Calculated properties

Compound & Space group & Case & Functional & Remark & EA [eV] \\
\hline
InBiTe2(11-20) surface & #160 & 6.6 Å thick & HISS & - & 4.0 \\
KOsF6(11-20) surface & #148 & 3.8 Å thick & vdW-DF-C09 & - & 5.8 \\
V2SiN2S2(11-20) surface & #187 & 6.0 Å thick & LDA & - & 5.6 \\
Ba2NF(10-10) surface & #166 & 3.4 Å thick & LDA & - & 0.6 \\
LaZnPO & P4/nmm & (100) surface, 12.0 Å film & LDA & - & 3.0 \\
InCrS3 & #36 & atomically thin sheet, layer count 1 & HSE12s & - & 4.7 \\
Cu2SnS3 & Cmc21 & (110) surface, 11.4 Å film & r2SCAN+D3(BJ) & - & 4.7 \\
CaTlI3 & - & substitutional Cd on the Tl site in a sheet, 1 out of 6 & HSE12 & doubtful & 3.6 \\
Ag2CdP2S6 & - & neutral P on the S site in a sheet, simulation box of 33 atoms & vdW-DF2 & doubtful & 5.8 \\
MgCdZn2Se4(010) surface & #8 & 6.2 Å thick & r2SCAN & - & 3.6 \\
Mo2VO6(001) surface & #136 & 4.2 Å thick & HSE06 & - & 4.0 \\
AgInSeTe(11-20) surface & #160 & 6.7 Å thick & BEEF-vdW & - & 4.9 \\
SrGaAlSe4(100) surface & #125 & 11.5 Å thick & LDA & - & 4.2 \\
CsVMo2O8 & - & (10-10)-oriented film, around 15 angstroms thick, outermost molybdenum swapped out for tungsten & r2SCAN & - & 4.0 \\
VPO5 & - & atomically thin sheet & PBEsol & - & 6.0 \\
RbLiBr2(100) surface & #129 & 10.0 Å thick & PBEsol & - & 2.0 \\
ScSbSeTe2 & C2/m & sheet, 1 layer & LDA & - & 4.4 \\
InAl4PSb4(100) surface & #82 & 14.4 Å thick & MGGAC & - & 4.6 \\
KTlCl2(11-20) surface & #160 & 10.8 Å thick & r2SCAN+SOC & - & 2.0 \\
Sn2GeSiO8(010) surface & #44 & 9.7 Å thick & WC & - & 6.1 \\
ZnMoF6 & - & substitutional Fe on the Mo site in a sheet, 1 out of 4 & HISS & - & 8.1 \\
PbSnSe2(001) surface & #129 & 12.1 Å thick & r2SCAN & - & 3.2 \\
AuInTe2(001) surface & #121 & 20.7 Å thick & PBEsol & - & 4.3 \\
Mg2STe(11-20) surface & #160 & 8.5 Å thick & r2SCAN+D4+SOC & - & 3.0 \\
PtSn2Nb2S10 & Cm & sheet, 2 layers & HISS & - & 5.7 \\
Mg2Zn3S3Te2(11-20) surface & #160 & 4.1 Å thick & HSEsol & - & 2.7 \\
AgBr3(11-20) surface & #166 & 6.3 Å thick & SCAN & - & 5.5 \\
BaAg2GeS4 & I222 & (001) surface, 15.9 Å film & HSE06 & - & 3.5 \\
Mo4AlS8(001) surface & #119 & 9.7 Å thick & r2SCAN & - & 5.1 \\
CsAsH2 & Cm & (010) surface, 8.9 Å film & SCAN+rVV10 & - & 1.4 \\
Ag2MnCr2S6(010) surface & #12 & 15.4 Å thick & HISS & - & 4.9 \\
Pb2Ti3O8(110) surface & #12 & 16.0 Å thick & r2SCAN+rVV10 & - & 3.1 \\